DFT results

[optPBE-vdW] BiAu2Pd2, film, in (100) orientation,, about 14 Å thick (on the ordered crystal's own axes): vacuum work function = 5.00 eV
[r²SCAN] WCr2 [P63/mmc], (10-10) surface, 8.2 Å film: vacuum work function = 4.54 eV
[r²SCAN] Cu5Al, (10-10) film, about 8 Å thick ({11-20} on the underlying hexagonal axes), with Co for the outermost Cu: vacuum work function = 4.41 eV
[r²SCAN] TiZrSi, film, in (001) orientation,, about 7 Å thick (on the ordered crystal's own axes), with Nb for the outermost Zr: vacuum work function = 4.00 eV
[LDA] Sn2VSe6 [C2/m], 2D slab, 2 layers: vacuum work function = 5.70 eV
[PBEsol] dicobalt carbide(110) surface [Pnnm], 6.1 Å film: vacuum work function = 4.46 eV
[TM] Au3BaSi(100) surface [I4mm], 4.7 Å film: vacuum work function = 3.35 eV
[r²SCAN] Sn2CuAuPd(11-20) surface [P3m1], 4.4 Å film (remark: doubtful): vacuum work function = 4.22 eV
[r2SCAN+rVV10] GaCo2Ge2(0001) surface [P-3m1], 4.7 Å film (remark: doubtful): vacuum work function = 4.97 eV
[r2SCAN+SOC] Zn3Ti2Hf(101) surface [P4/mmm], 12.0 Å film: vacuum work function = 3.89 eV
[HSE06] Au4PtY5(101) surface [P4/mmm], 13.9 Å film: vacuum work function = 3.35 eV
[HISS] RuY3Ba(10-10) surface [P63/mmc], 20.2 Å film: vacuum work function = 2.66 eV
[MVS] Pt2Fe3, film, in (001) orientation,, about 9 Å thick ({100} on the underlying cubic axes), with Co for the outermost Fe: vacuum work function = 4.67 eV
[r2SCAN+SOC] Nb6Mo5Cu [Immm], (001) surface, 20.2 Å film: vacuum work function = 4.73 eV
[PBEsol] manganese aluminum(101) surface [P4/mmm], 6.4 Å film: vacuum work function = 4.68 eV
[AM05] NbSiSb(100) surface [P4/nmm], 7.3 Å film: vacuum work function = 4.12 eV